DFT results

B2GP-PLYP-D3(BJ)//ωB97X-D3(BJ) gives the gas-phase dissociation IrOI2 → IrI2 + O (remark: not checked against measurements) a bond dissociation energy at 0 K of 4.80 eV.